DFT results

LAK on r2SCAN geometries predicts that a Ga atom (bonded to 4 O; 3.42 Å from the defect) at an O vacancy holding two H (charge +2; as one H on metal and a hydroxyl; the missing O was bonded to 2 In and 2 Ga; nearest metals Ga at 1.8 Å, In at 2.4 Å, Ga at 2.4 Å, In at 2.4 Å and Ga at 3.4 Å) in amorphous In-Ga mixed oxide with a molar In-to-Ga ratio of 3:1 (remark: such values missed their lab check; a learned potential made the glass) has a ⁷¹Ga QCC (C_Q) of -10.2 MHz.
r²SCAN predicts that a Ga atom (bonded to 4 O; 3.71 Å from the defect) at interstitial H (charge -1; as H on metal; nearest metals Zn at 1.7 Å, Ga at 1.7 Å, Ga at 2.7 Å, Zn at 2.8 Å and Zn at 3.1 Å) in amorphous Ga-Zn mixed oxide with a molar Ga-to-Zn ratio of 1:2 (remark: such values missed their lab check; a learned potential made the glass; usually not the lowest form at this charge) has a ⁷¹Ga QCC (C_Q) of 13.7 MHz and an EFG tensor asymmetry of 0.79.